Simulation summary

SrPd4In intermetallic in F-43m by HSEsol -> Poisson's ratio from the Hill-averaged bulk and shear moduli 0.395